AgMnTiS4 in Imma, Pt substituting for Ag, 1 in 4
functional: LDA
remark: doubtful: it includes the strain energy of another functional's geometry
substitutional energy: -0.12 eV

triclinic K2MnHgCl6 in P-1, iodine-on-chlorine substitution (site 2 of 3), 1-in-18 replacement
functional: PET-OMat-S (machine-learned potential)
remark: not the ground state
substitutional energy: 0.81 eV

Hf2Pd2Te7Cl in P-3m1, middle pair
functional: r2SCAN+rVV10
shortest Cl–Cl distance: 5.373 Å

monoclinic Sr2VN3 in C2/c, titanium-on-vanadium substitution, 1-in-4 replacement
functional: GGA-PBEsol
total magnetization of the cell: 0.995 μB
maximum local spin moment: 0.172 μB

TaNb2Ru5 in Pbam, (100) surface, 5.4 Å film
functional: HSE06
D(E) averaged from about 0.2 eV below to about 0.2 eV above E_F: 0.821 states/eV per atom

orthorhombic Ca2MgPAs in Cmc21
functional: vdW-DF
hole effective mass (harmonic mean over directions): 0.709 m0

CdSn2O2Br2 in C2/m, sheet, 2 layers
functional: HSE12s
CBM depth below vacuum: 3.41 eV

hexagonal HfTiAsP in P63mc, neutral titanium interstitial, 32-atom simulation cell, with respect to the elemental phases
functional: optB88-vdW
remark: doubtful: it includes the strain energy of another functional's geometry
formation enthalpy: 2.19 eV

monoclinic Ag2Cu2TeO6 in C2/m
functional: GGA-PBEsol
remark: not the ground state
volume per atom: 13.8 Å³/atom

AgAs2 in P21/c
functional: r²SCAN
remark: doubtful: it includes the strain energy of another functional's geometry
formation enthalpy: 0.03 eV/atom

tetragonal TaFe2Al in P4/mmm
functional: HSE06
calculated HOMO-LUMO energy gap ΔE_HL: 0.000 eV

orthorhombic Sr2Zn4Ga3Ge in C222, neutral missing zinc atom (site 2 of 3), 30-atom host supercell
functional: r²SCAN
D(E) averaged from about 0.4 eV below to about 0.4 eV above E_F: 0.372 states/eV per atom

tetragonal YRh3P in I4mm, silver-on-rhodium substitution (12-fold site), 1-in-15 replacement
functional: GGA-PBEsol
substitutional energy: 0.97 eV

Ga4As3Sb in Pmm2, neutral As vacancy (site 2 of 2), 32-atom cell
functional: HSE06
remark: doubtful
total magnetization of the cell: 0.500 μB
maximum local spin moment: 0.051 μB

orthorhombic Ir2AuZn4 in Cmmm, neutral missing gold atom, 28-atom host supercell
functional: rMS-RPBEl
D(E) averaged from about 0.4 eV below to about 0.4 eV above E_F: 0.322 states/eV per atom

Mg2OS in I-42d
functional: r2SCANh
calculated VBM–CBM gap: 3.87 eV

Nb3ReSe8, tungsten-on-niobium substitution (site 3 of 3) in a sheet, 1-in-9 replacement
functional: r²SCAN
D(E) averaged from about 0.4 eV below to about 0.4 eV above E_F: 0.338 states/eV per atom
spin polarization near the Fermi level: 8.17 %
total magnetization of the cell: 1.03 μB
maximum local spin moment: 0.368 μB

Ag2Cu5 in I4/mmm, (100) surface, 5.5 Å film
functional: MACE-MPA-0 (machine-learned potential)
E_surf: 1.10 J/m^2

RuAl8, (100) slab, roughly 13 Å in thickness, a {110} face of the cubic parent, outermost aluminum substituted with gallium
functional: r²SCAN
E_vac − E_F: 4.25 eV

monoclinic Sc4SiAsS2 in P2/m, aluminum-on-silicon substitution, 1-in-4 replacement
functional: r²SCAN
substitutional energy: 1.80 eV

tetragonal LaZnNiGe2 in I-4m2, magnesium-on-zinc substitution, 1-in-5 replacement
functional: HSE06
D(E) averaged from about 0.4 eV below to about 0.4 eV above E_F: 0.232 states/eV per atom

monoclinic In3Ga2P4Sb in Cm
functional: GGA-PBEsol
volume per atom: 24.8 Å³/atom

trigonal Pd13Tl9 in P-3m1, neutral missing thallium atom (site 2 of 3), 44-atom cell, Tl-rich growth conditions
functional: SevenNet-0 (machine-learned potential)
formation enthalpy: 1.09 eV

orthorhombic Pd3ZnO6 in Cmmm, indium-on-zinc substitution, 1-in-4 replacement
functional: r2SCAN+D3(BJ)-ATM
calculated largest gap near E_F: 0.286 eV
calculated HOMO-LUMO energy gap ΔE_HL: 0.000 eV

monoclinic Ru3Co5Ni2 in Cm
functional: r²SCAN
D(E) averaged from about 0.4 eV below to about 0.4 eV above E_F: 1.020 states/eV per atom
spin polarization near the Fermi level: -17.88 %
maximum local spin moment: 1.882 μB

Sr2Au in I4/mcm, Cu substituting for Au, 1 in 8
functional: HSE06
D(E) averaged from about 0.4 eV below to about 0.4 eV above E_F: 0.637 states/eV per atom

PtTe5 in Cmmm, Pd substituting for Pt, 1 in 6
functional: r²SCAN
remark: doubtful
substitutional energy: 0.06 eV

Cs3RbOBr2 in Immm
functional: vdW-DF3-opt1
remark: doubtful
hole effective mass (harmonic mean over directions): 1.007 m0

monoclinic SnGeS3 in P21/c, nanosheet, 2L
functional: rev-vdW-DF2
hole effective mass (harmonic mean over directions): 0.686 m0

tetragonal Ga2SSe2 in I41md, neutral missing selenium atom, 30-atom simulation cell, with respect to the elemental phases
functional: r²SCAN
formation enthalpy: 2.20 eV

tetragonal ZrRuPdGa in I-4m2, neutral ruthenium-on-zirconium antisite, 32-atom simulation cell, with respect to the elemental phases
functional: r²SCAN
formation enthalpy: 2.58 eV

K2CuVS4 in Fddd, As substituting for S, 1 in 16
functional: MS-PBEl
remark: doubtful
calculated largest gap near E_F: 0.763 eV